First-principles data

DFT (PBEsol) gives BaAgAuSe$_2$ in Cmme a calculated lowest direct band-gap energy E$_{dir}$ of 0.528 eV.
DD-RSH-CAM predicts that normal spinel MgAl$_2$O$_4$ has a calculated lowest direct band-gap energy E$_{dir}$ of 9.452 eV.
RS-DDH+SOC gives Ba2SrPbS4 in P2/m a calculated lowest direct band-gap energy E$_{dir}$ of 3.154 eV.
HISS predicts that SrSn$_4$Se$_5$ in Immm (-1% axial strain in the [010] direction) has a calculated lowest direct band-gap energy E$_{dir}$ of 0.592 eV, an E$_{strained}$ − E$_{unstrained}$ of 1.178 meV atom⁻¹ and a uniaxial stress (+ tensile, − compressive) of -1.373 GPa.